First-principles data

| Crystal | Space group | Functional | Remark | Energy relative to the composition-weighted average of Ag2In and Cu2In in their C2/c forms [meV atom⁻¹] |
|---|---|---|---|---|
| Cu3AgIn2 | P1 | DFT-r2SCAN | doubtful: the cell and its end members may not have kept one structure | -1.356 |
| CuAgIn | Cc | PET-OMat-S (machine-learned potential) | doubtful: the cell and its end members may not have kept one structure | 11.48 |